| compound | system | theory | remark | core-level Hf 4f7/2 binding-energy shift (relative to the substrate's own line) [eV] | initial-state part of the Hf 4f7/2 shift (relative to the substrate's own line) [eV] | final-state (screening) part of the Hf 4f7/2 shift (relative to the substrate's own line) [eV] |
|---|---|---|---|---|---|---|
| non-crystalline HfO2 carrying 6.7 OH per nm² of surface | surface Hf atom (bonded to 6 O, and to Cl of the adsorbate; 3.2 Å below the adsorbate-free surface's top heavy atom) beside reacted SiCl4 (split into Cl3Si (on O) and Cl (on Hf)), coverage = 0.84/nm2 | r²SCAN ΔSCF on r²SCAN+rVV10 geometries | its lab check passed, but had no case like this; one small patch, and a learned potential made the glass; other products may be lower; less sure for a transition metal in a compound | 0.33 | 0.30 | 0.03 |